DFT results

Task: estimate the HSE06//r2SCAN+rVV10 result for the reaction H(surface) + HBr(g) → Br(surface) + H2(g) on H-passivated Ge(111) (one H per top Ge atom) in which 7.2 H/nm² have been swapped for Br (cell area 1.25 nm²) (remark: r2SCAN+rVV10 missed its lab check on metals).
Answer: ΔE<sub>r</sub> averaged over coverage from 0 to this value -0.54 eV and mean energy change of the reaction on going from 4.8 nm⁻² to this coverage -0.39 eV